- (101) surface of α-cristobalite SiO₂ with 4.9 Q³ silanols per nm², reaction Sn-O-H* + SiH3(NiPr2) → Sn-O-SiH3* + HNiPr2 (next cycle's ligand exchange; following O-H* + SnCl4 → O-SnCl3* + HCl and then O-SnCl3* + H2O → O-SnCl2(OH)* + HCl and then O-SnCl2(OH)* + H2O → O-SnCl(OH)2* + HCl and then O-SnCl(OH)2* + H2O → O-Sn(OH)3* + HCl; the grafted Sn is bonded to one O and one OH of the surface), 1.63 nm² cell: r²SCAN+rVV10 (remark: the starting surface has a lower form) change in zero-point energy from the adsorbed initial state to the transition state 0.03 eV, ZPE contribution to the barrier height measured from the separated reactants 0.05 eV, ZPE contribution to the adsorption energy of the intact reactant 0.02 eV
- otherwise bare Si(001)-2×1, reaction CH3* → CH2* + H* (decomposition of an adsorbed fragment; the group's H moves to a surface Si atom that is bonded to its site, and its C atom bonds to a surface Si atom that is bonded to its site) at neighbouring atoms of two dimers in one row (Si-CH3 and Si-H), 2.36 nm² cell: r²SCAN+rVV10 ZPE correction to E_a -0.13 eV